Calculated properties

tetragonal MgGa₂SnN₄ (space group I-4), (110) face; DFT-r2SCAN (remark: may be polar); surface energy σ: 2.02 J/m^2